Computed values

Calculations on Pu2TlLiS4 (Cmcm) with DFT-r2SCAN yield a spacing between the uppermost valence band and the next one of like spin of 0.00 eV.
Calculations on Cs2TcI2Br4 (I4/mmm) with r²SCAN+rVV10 yield a spacing between the uppermost valence band and the next one of like spin of 0.00 eV.